Computed values

Q: What does transition-state theory on optB88-vdW//r2SCAN+rVV10 (no better than guessing on published processes) give for the initial uptake of MoCl5 after the inhibitor 3-hexyne (100 Pa; a full layer wherever it stays) on clean Co(0001) vs. amorphous SiO2 with 4.1 OH/nm² (precursor gas at 10 Pa) (remark: r2SCAN+rVV10 missed its lab check on sticking probabilities; first steps on ideal surfaces, not a film's selectivity; one patch of a glass that a learned potential made; the limits are for a further step that takes 1 s or no time; the slab has a lower form; this approach missed its lab check on selectivity; uptake on Co(0001) is rough; uptake on SiO2 may be too low)?
A: The lower bound on the base-10 logarithm of the uptake rate on Co(0001) relative to SiO2 at 250 °C is -3.4, the lower bound on the base-10 logarithm of the uptake rate on Co(0001) relative to SiO2 at 400 °C is -6.3, the lower bound on the base-10 logarithm of the uptake rate on Co(0001) relative to SiO2 at 550 °C is -7.7, the log10(uptake rate on Co(0001) / uptake rate on SiO2) at 250 °C, upper limit is 0.0, the log10(uptake rate on Co(0001) / uptake rate on SiO2) at 400 °C, upper limit is 0.4 and the log10(uptake rate on Co(0001) / uptake rate on SiO2) at 550 °C, upper limit is 1.0.